orthorhombic Na3NiH5 (space group Cmcm)
functional: r²SCAN shifted to the HSE06 gap
theoretical energy difference ΔE (absorption onset minus band gap): 0.51 eV
direct-transition absorption onset at α = 10 × 10⁴ cm⁻¹: 2.63 eV
direct-transition absorption coefficient α(589 nm): 0.36 per μm
ideal solar cell efficiency for a 0.5 μm thick absorber with direct absorption only: 14.4 %

orthorhombic SrCaZnSbAs (space group Cmc2_1)
functional: r²SCAN+rVV10 shifted to the HSE06 gap
theoretical energy difference ΔE (absorption onset minus band gap): 0.13 eV
direct-transition absorption onset at α = 10 × 10⁴ cm⁻¹: 2.10 eV
direct-transition absorption coefficient α(589 nm): 10 per μm
ideal solar cell efficiency for a 0.5 μm thick absorber with direct absorption only: 26.8 %

rhombohedral K4Sm3NpS8 (space group R-3m)
functional: r²SCAN+rVV10 shifted to the HSE06 gap
remark: 4f levels left out
theoretical energy difference ΔE (absorption onset minus band gap): 0.05 eV
direct-transition absorption onset at α = 10 × 10⁴ cm⁻¹: 3.18 eV
direct-transition absorption coefficient α(589 nm): 3.5 per μm
ideal solar cell efficiency for a 0.5 μm thick absorber with direct absorption only: 24.3 %

tetragonal CaMg30NbO32 (space group P4/mmm)
functional: r²SCAN shifted to the HSE06 gap
theoretical energy difference ΔE (absorption onset minus band gap): 1.30 eV
direct-transition absorption onset at α = 10 × 10⁴ cm⁻¹: 4.78 eV
direct-transition absorption coefficient α(589 nm): 0.0061 per μm
ideal solar cell efficiency for a 0.5 μm thick absorber with direct absorption only: 0.7 %